First-principles data

## reaction of the HF<sub>2</sub>⁻ anion with SiH<sub>2</sub>(OH)–Ge(SiH<sub>3</sub>)<sub>3</sub> (model compound for SiGe) that cleaves the Si–Ge linkage in water, 3 further explicit waters, etchant at 1 mol/L, associative path
LC-ωPBE-D3(BJ)/SMD//B3LYP-D4 results
remark: this method missed its lab check; the change with temperature is unreliable; rough, as its top isn't a saddle; ωB97M-V's barriers for Ge and SiGe are far above those from measured etch rates
log10(k<sub>Eyring</sub>/s⁻¹) per bond at 80 °C with 1 mol/L etchant: 3.5

## rupture of the Zr–O linkage of Zr(OSiH<sub>3</sub>)<sub>2</sub>(OH)–OSiH<sub>3</sub> (a molecular model of zirconium silicate) on reaction with HF in water, 3 further explicit waters, etchant at 1 mol/L, a path on which the metal first binds the new group
ωB97M-V/C-PCM//B3LYP-D4 results
remark: this method missed its lab check; the change with temperature is unreliable; the metal has fewer neighbors than in many solids, so may react far more easily than its film; the metal may hold too few waters; ωB97M-V's barriers on metals are below measured ones; forms with a further bridge, which can be much lower, were left out
log10(k<sub>Eyring</sub>/s⁻¹) per bond at 80 °C with 1 mol/L etchant: 2.4

## HF-induced rupture of the Si-O linkage in the Si(CH<sub>2</sub>CH<sub>2</sub>CF<sub>3</sub>)(OH)<sub>2</sub>-OSiH<sub>3</sub> cluster (a model of a low-k film or a silane monolayer) in aqueous solution, 3 further explicit waters, etchant at 1 mol/L, associative path
PBE0-D3(BJ)/SMD//B3LYP-D4 results
remark: this method missed its lab check; the change with temperature is unreliable
log10(k<sub>Eyring</sub>/s⁻¹) per bond at 80 °C with 1 mol/L etchant: 1.5

## Nb–N bond cleavage in NbO(OH)₂-NHNbO(OH)₂ (a cluster model of an oxidized niobium nitride surface) by OH⁻ in aqueous solution, 3 further explicit waters, etchant at 1 mol/L, hydrolysis
LC-ωPBE-D3(BJ)/SMD//B3LYP-D4 results
remark: this method missed its lab check; the change with temperature is unreliable; the metal has fewer neighbors than in many solids, so may react far more easily than its film; the metal may hold too few waters; ωB97M-V's barriers on metals are below measured ones; forms with a further bridge, which can be much lower, were left out
log10(k<sub>Eyring</sub>/s⁻¹) per bond at 80 °C with 1 mol/L etchant: 9.0

## the aqueous cleavage of the Si-O bond of Si(NH2)3-OSiH3 (a cluster model of silicon oxynitride) by HF2⁻ with NH4⁺, 3 further explicit waters, etchant at 1 mol/L, its parts already together, associative path
PBE0-D3(BJ)/SMD//B3LYP-D4 results
remark: this method missed its lab check; the change with temperature is unreliable; probably overstates the barrier, as another protonated group would leave first
log10 of the pseudo-first-order Eyring rate constant per bond in s⁻¹ at 80 °C and 1 mol/L preassociated etchant: -0.9

## the aqueous cleavage of the Hf-O bond of Hf(OH)F2-OHf(OH)3 (a cluster model of HfO2) by F⁻, 3 further explicit waters, etchant at 1 mol/L, a path on which the metal first binds the new group
LC-ωPBE-D3(BJ)/SMD//B3LYP-D4 results
remark: this method missed its lab check; the change with temperature is unreliable; the metal has fewer neighbors than in many solids, so may react far more easily than its film; the metal may hold too few waters; ωB97M-V's barriers on metals are below measured ones; forms with a further bridge, which can be much lower, were left out
log10(k<sub>Eyring</sub>/s⁻¹) per bond at 80 °C with 1 mol/L etchant: 1.7

## nucleophilic cleavage of the Si–O bond in Si(OH)<sub>3</sub>-OH by aqueous F⁻, 6 further explicit waters, etchant at 1 mol/L, associative path
LC-ωPBE-D3(BJ)/SMD//B3LYP-D4 results
remark: this method missed its lab check; the change with temperature is unreliable
log10(k<sub>Eyring</sub>/s⁻¹) per bond at 80 °C with 1 mol/L etchant: 1.0

## the aqueous cleavage of the Si-N bond of Si(NH2)(OH)2-NHSiH3 (a cluster model of silicon nitride) by H3PO4 with H3O⁺, 3 further explicit waters, etchant at 1 mol/L, its parts already together, associative path
ωB97M-V/C-PCM//B3LYP-D4 results
remark: this method missed its lab check; the change with temperature is unreliable; probably overstates the barrier, as another protonated group would leave first; ωB97M-V's Si-N barriers are far below those from measured etch rates
log10 of the pseudo-first-order Eyring rate constant per bond in s⁻¹ at 80 °C and 1 mol/L preassociated etchant: 9.9
log10 of the pseudo-first-order Eyring rate constant per bond in s⁻¹ at 160 °C and 1 mol/L preassociated etchant: 10.4

## nucleophilic cleavage of the Si–O bond in Si(OH)F<sub>2</sub>-OH by aqueous F⁻, 3 further explicit waters, etchant at 1 mol/L, associative path
PBE0-D3(BJ)/SMD//B3LYP-D4 results
remark: this method missed its lab check; the change with temperature is unreliable
log10(k<sub>Eyring</sub>/s⁻¹) per bond at 80 °C with 1 mol/L etchant: 1.6

## the aqueous oxidation of the Ga-As bond of Ga(OH)2(H2O)-AsH2 (a cluster model of GaAs) by H2O2, 3 further explicit waters, etchant at 1 mol/L, multistep oxidation
ωB97M-V/C-PCM//B3LYP-D4 results
remark: this method missed its lab check; the change with temperature is unreliable; B3LYP-D4 and ωB97M-V disagree, so the saddle may be misplaced; probably too high, as this functional overestimates saddles with a long O-O bond; the metal has fewer neighbors than in many solids, so may react far more easily than its film; the metal may hold too few waters; ωB97M-V's barriers on metals are below measured ones
log10(k<sub>Eyring</sub>/s⁻¹) per bond at 80 °C with 1 mol/L etchant: -6.7

## acid hydrolysis of the In–Sb bond in the InSb cluster model In(OH)<sub>2</sub>(H<sub>2</sub>O)-SbH<sub>2</sub> by aqueous H<sub>3</sub>O⁺, 3 further explicit waters, etchant at 1 mol/L, hydrolysis
PBE0-D3(BJ)/SMD//B3LYP-D4 results
remark: this method missed its lab check; the change with temperature is unreliable; the metal has fewer neighbors than in many solids, so may react far more easily than its film; the metal may hold too few waters; ωB97M-V's barriers on metals are below measured ones
log10(k<sub>Eyring</sub>/s⁻¹) per bond at 160 °C with 1 mol/L etchant: -2.4

## HF attack on a Hf(OH)<sub>3</sub>-OHf(OH)<sub>3</sub> cluster representing HfO<sub>2</sub> with Hf–O bond rupture in aqueous medium, 4 further explicit waters, etchant at 1 mol/L, a path on which the metal first binds the new group
PBE0-D3(BJ)/SMD//B3LYP-D4 results
remark: this method missed its lab check; the change with temperature is unreliable; the metal has fewer neighbors than in many solids, so may react far more easily than its film; the metal may hold too few waters; ωB97M-V's barriers on metals are below measured ones; forms with a further bridge, which can be much lower, were left out
log10(k<sub>Eyring</sub>/s⁻¹) per bond at 80 °C with 1 mol/L etchant: 5.7

## the aqueous cleavage of the Zr-O bond of ZrF3-OZr(OH)3 (a cluster model of ZrO2) by water, 3 further explicit waters, in pure water, hydrolysis
PBE0-D3(BJ)/SMD//B3LYP-D4 results
remark: this method missed its lab check; the change with temperature is unreliable; the metal has fewer neighbors than in many solids, so may react far more easily than its film; the metal may hold too few waters; ωB97M-V's barriers on metals are below measured ones; forms with a further bridge, which can be much lower, were left out
common logarithm of the transition-state theory (TST) rate per bond per second in pure water at 80 °C: 6.3
common logarithm of the transition-state theory (TST) rate per bond per second in pure water at 160 °C: 7.6

## neutral hydrolysis of the B–O bond of the borosilicate glass model cluster B(OH)<sub>2</sub>–OSi(OH)<sub>3</sub> in water, 2 further explicit waters, in pure water, associative path
r2SCAN-D4/SMD//B3LYP-D4 results
remark: this method missed its lab check; the change with temperature is unreliable
common logarithm of the transition-state theory (TST) rate per bond per second in pure water at 80 °C: 2.8
common logarithm of the transition-state theory (TST) rate per bond per second in pure water at 160 °C: 2.8

## acid hydrolysis of the Mo–O bond in the MoO<sub>3</sub> cluster model MoO<sub>2</sub>(OH)-OMoO<sub>2</sub>OH by aqueous H<sub>3</sub>O⁺, 4 further explicit waters, etchant at 1 mol/L, hydrolysis
r2SCAN-D4/SMD//B3LYP-D4 results
remark: this method missed its lab check; the change with temperature is unreliable; the metal has fewer neighbors than in many solids, so may react far more easily than its film; the metal may hold too few waters; ωB97M-V's barriers on metals are below measured ones; forms with a further bridge, which can be much lower, were left out
log10(k<sub>Eyring</sub>/s⁻¹) per bond at 80 °C with 1 mol/L etchant: 3.9
log10(k<sub>Eyring</sub>/s⁻¹) per bond at 160 °C with 1 mol/L etchant: 3.6

## Si-O bond breaking by HF in the water-solvated Si(CH<sub>3</sub>)(OH)<sub>2</sub>-OSiH<sub>3</sub> cluster model of a low-permittivity organosilicate, 2 further explicit waters, etchant at 1 mol/L, associative path
PBE0-D3(BJ)/SMD//B3LYP-D4 results
remark: this method missed its lab check; the change with temperature is unreliable
log10(k<sub>Eyring</sub>/s⁻¹) per bond at 80 °C with 1 mol/L etchant: 1.0

## Si–N bond cleavage in Si(NH<sub>2</sub>)<sub>3</sub>-NH<sub>2</sub> (silicon nitride cluster model) via acid hydrolysis with aqueous H<sub>3</sub>O⁺, 2 further explicit waters, etchant at 1 mol/L, associative path
PBE0-D3(BJ)/SMD//B3LYP-D4 results
remark: this method missed its lab check; the change with temperature is unreliable; ωB97M-V's Si-N barriers are far below those from measured etch rates
log10(k<sub>Eyring</sub>/s⁻¹) per bond at 80 °C with 1 mol/L etchant: 7.6
log10(k<sub>Eyring</sub>/s⁻¹) per bond at 160 °C with 1 mol/L etchant: 8.9

## Ge-H bond cleavage in Ge(SiH<sub>3</sub>)<sub>3</sub>-H, a SiGe cluster model, by aqueous acid hydrolysis with H<sub>3</sub>O⁺, 3 further explicit waters, etchant at 1 mol/L, direct path with no adduct
r2SCAN-D4/SMD//B3LYP-D4 results
remark: this method missed its lab check; the change with temperature is unreliable; ωB97M-V's barriers for Ge and SiGe are far above those from measured etch rates
log10(k<sub>Eyring</sub>/s⁻¹) per bond at 80 °C with 1 mol/L etchant: -9.5
log10(k<sub>Eyring</sub>/s⁻¹) per bond at 160 °C with 1 mol/L etchant: -6.9

## the aqueous cleavage of the Ti-N bond of TiF3-NH2 (a cluster model of the oxidised surface of a nitride of Ti) by HF2⁻, 3 further explicit waters, etchant at 1 mol/L, a path on which the metal first binds the new group
LC-ωPBE-D3(BJ)/SMD//B3LYP-D4 results
remark: this method missed its lab check; the change with temperature is unreliable; another path, with a much lower barrier, may be taken instead; the metal has fewer neighbors than in many solids, so may react far more easily than its film; the metal may hold too few waters; ωB97M-V's barriers on metals are below measured ones
log10(k<sub>Eyring</sub>/s⁻¹) per bond at 80 °C with 1 mol/L etchant: 5.4

## Al–Sb bond cleavage in AlCl₂(H₂O)-SbH₂ (a cluster model of AlSb) by OH⁻ in aqueous solution, 3 further explicit waters, etchant at 1 mol/L, hydrolysis
LC-ωPBE-D3(BJ)/SMD//B3LYP-D4 results
remark: this method missed its lab check; the change with temperature is unreliable; the metal has fewer neighbors than in many solids, so may react far more easily than its film; the metal may hold too few waters; ωB97M-V's barriers on metals are below measured ones
log10(k<sub>Eyring</sub>/s⁻¹) per bond at 80 °C with 1 mol/L etchant: 8.3

## acid hydrolysis of the Ta–O bond in the Ta<sub>2</sub>O<sub>5</sub> cluster model TaO(OH)<sub>2</sub>-OTaO(OH)<sub>2</sub> by aqueous H<sub>3</sub>O⁺, 3 further explicit waters, etchant at 1 mol/L, hydrolysis
PBE0-D3(BJ)/SMD//B3LYP-D4 results
remark: this method missed its lab check; the change with temperature is unreliable; the metal has fewer neighbors than in many solids, so may react far more easily than its film; the metal may hold too few waters; ωB97M-V's barriers on metals are below measured ones; forms with a further bridge, which can be much lower, were left out
log10(k<sub>Eyring</sub>/s⁻¹) per bond at 80 °C with 1 mol/L etchant: 3.5
log10(k<sub>Eyring</sub>/s⁻¹) per bond at 160 °C with 1 mol/L etchant: 5.2

## aqueous Si-N bond scission in Si(NHSiH<sub>3</sub>)<sub>2</sub>F-NHSiH<sub>3</sub> (a cluster representing silicon nitride) by H<sub>3</sub>PO<sub>4</sub> in the presence of H<sub>3</sub>O⁺, 3 further explicit waters, etchant at 1 mol/L, its parts already together, associative path
r2SCAN-D4/SMD//B3LYP-D4 results
remark: this method missed its lab check; the change with temperature is unreliable; ωB97M-V's Si-N barriers are far below those from measured etch rates
log10 of the pseudo-first-order Eyring rate constant per bond in s⁻¹ at 80 °C and 1 mol/L preassociated etchant: 6.4
log10 of the pseudo-first-order Eyring rate constant per bond in s⁻¹ at 160 °C and 1 mol/L preassociated etchant: 5.8

## Ge-Ge bond cleavage by F⁻ in the germanium cluster model GeH<sub>2</sub>(GeH<sub>3</sub>)-GeH<sub>3</sub> in water, 1 further explicit water, etchant at 1 mol/L, direct path with no adduct
r2SCAN-D4/SMD//B3LYP-D4 results
remark: this method missed its lab check; the change with temperature is unreliable; with so few waters the barrier may be far off; ωB97M-V's barriers for Ge and SiGe are far above those from measured etch rates
log10(k<sub>Eyring</sub>/s⁻¹) per bond at 80 °C with 1 mol/L etchant: -4.4

## HF attack on a SiF<sub>3</sub>-OSi(OH)<sub>3</sub> cluster representing SiO<sub>2</sub> with Si–O bond rupture in aqueous medium, 4 further explicit waters, etchant at 1 mol/L, associative path
PBE0-D3(BJ)/SMD//B3LYP-D4 results
remark: this method missed its lab check; the change with temperature is unreliable
log10(k<sub>Eyring</sub>/s⁻¹) per bond at 80 °C with 1 mol/L etchant: 7.6